Computed values

formula & symmetry & method & result \\
\hline
Ti$_4$CuAg$_{11}$ & Pm-3m & EAM (force field) & max. Γ phonon freq. (computed cell) 225.5 cm^-1 \\
Al$_2$Ga$_2$PSb$_3$ & Amm2 & DFT (LDA) & max. Γ phonon freq. (computed cell) 385.6 cm^-1 \\
Y$_2$PdAu$_3$Zn$_{10}$ & Cm & PET-MAD-S 1.6 (machine-learned potential) & max. Γ phonon freq. (computed cell) 211.5 cm^-1; ΔH$_{mix}$ relative to YAu$_2$Zn$_5$ (Immm) and YPd$_2$Zn$_5$ (Immm) 1.908 meV atom⁻¹ \\
BaZnS$_2$ & P4$_2$/m & DFT-PBEsol & max. Γ phonon freq. (computed cell) 315.8 cm^-1 \\